DFT results

Formula & Symmetry & Functional & Result & experiment \\
\hline
HfZrMnRh & P4mm & r²SCAN & permittivity at 633 nm (ε1) 6.4; permittivity at 633 nm (ε2) 21 & - \\
Hf$_{2}$TiNiRh$_{2}$Al$_{3}$ & Amm2 & r²SCAN & interband ε2 (3 eV) 16; interband ε2 (5 eV) 9.3 & - \\
CoP3 & Im-3 & r²SCAN & states at the Fermi level 0.015 per eV per atom & - \\
Ba2CaSnTe4 & P2/m & r2SCAN+rVV10 & elastic constant (C46) 13.4 GPa & - \\
CaScAgAu & P4mm & r²SCAN & absorption of a small sphere in water (400 to 700 nm) 34 μm²/μm³; absorption of a small sphere in water (700 to 1350 nm) 7.4 μm²/μm³ & - \\
TaNi$_{4}$Ag & F-43m & r²SCAN & shear modulus 104 GPa; Young's modulus 270 GPa; Poisson ratio 0.30; density 11.7 g/cm³; hydrostatic bulk modulus 225 GPa; universal anisotropy index 0.11 & - \\
CaZn$_{6}$Ga$_{2}$ & P4/mmm & r²SCAN & energy of formation -0.20 eV/atom & - \\
Li$_{3}$Cu$_{2}$PtO$_{6}$ & C2/m & r²SCAN & nearest neighbours (Cu–O) 2.00 Å; nearest neighbours (Pt–O) 2.01 Å; nearest neighbours (Li–O) 2.08 Å & - \\
Ca2Pt4Si3Sb & P-4m2 & r²SCAN & resistivity times mean free path along worst axis 95.6 ×10⁻¹⁶ Ω m² & - \\
Cs$_{2}$CrO$_{4}$ & Pnma & r²SCAN & energy above hull 0.0 meV/atom; cohesive energy 4.48 eV/atom; density 4.25 g/cm³ & density = 4.237 g/cm³ \\
RbNaNiP2 & Cmcm & r²SCAN & field gradient Vzz (Rb) -3.85 ×10²¹ V/m²; field gradient's asymmetry (Rb) 0.15; quadrupole coupling size (Rb) 12.4 MHz; highest NQR line (Rb) 6.23 MHz; field gradient Vzz (Na) -0.56 ×10²¹ V/m²; field gradient's asymmetry (Na) 0.34 & - \\
La$_{2}$RhIrAs$_{2}$O$_{2}$ & P-4m2 & r²SCAN & electrons per atom (filled shells, Ir 5d) 7.8; band centre from the Fermi level (filled shells, Ir 5d) -3.78 eV; electrons per atom (filled shells, As 4s) 1.6; band centre from the Fermi level (filled shells, As 4s) -12.40 eV; electrons per atom (filled shells, As 4p) 3.5; band centre from the Fermi level (filled shells, As 4p) -4.70 eV & - \\
LaPd$_{2}$GaGe & P4/nmm & r²SCAN & electrons per atom (filled shells, La 5d) 2.0; band centre from the Fermi level (filled shells, La 5d) -2.36 eV; electrons per atom (filled shells, La 4f) 0.2; band centre from the Fermi level (filled shells, La 4f) -1.89 eV; electrons per atom (filled shells, Pd 4d) 9.2; band centre from the Fermi level (filled shells, Pd 4d) -3.48 eV & - \\
Ni$_{2}$FeTaO$_{6}$ & R3 & r2SCAN+U & volume 10.5 Å³/atom & - \\
Y$_{2}$Cu$_{3}$Ag & P4mm & r²SCAN & mean interband ε2 from 800 to 2500 nm 16 & - \\
Zr$_{4}$W$_{2}$C$_{3}$P$_{3}$ & C2/c & r²SCAN & calculated band gap 0.00 eV & - \\
CaAl$_{3}$ & P6$_{3}$/mmc & r²SCAN & interband ε2 (3 eV) 15; interband ε2 (5 eV) 3.9 & - \\
Sr$_{3}$AsBrCl$_{2}$ & P4/mmm & r2SCAN+rVV10 & gap slope with pressure -72.3 meV/GPa; calculated gap slope with log volume 2.57 eV; calculated least direct gap slope with log volume 2.57 eV; hydrostatic bulk modulus 35.6 GPa & - \\
Ag$_{2}$ZnSbS$_{4}$ & I-4 & r²SCAN & resistivity times mean free path along worst axis 138 ×10⁻¹⁶ Ω m²; spin polarisation of current -42 % & - \\
SrIrF$_{5}$ & C2/c & r²SCAN & mean electron mass 1.50 m_e & - \\
Ti$_{6}$Pd$_{5}$Sn & Immm & r²SCAN & states at the Fermi level 0.85 per eV per atom & - \\
Na$_{6}$CoS$_{4}$ & P6$_{3}$mc & r²SCAN & hole mass (along c) 4.1 m_e & - \\
Pd$_{15}$AlSn$_{4}$ & P4/mmm & r²SCAN & permittivity at 633 nm (ε1) -8.2; permittivity at 633 nm (ε2) 34 & - \\
K2PaNpSe4 & P2/m & r2SCAN+rVV10 & energy of formation -1.68 eV/atom & - \\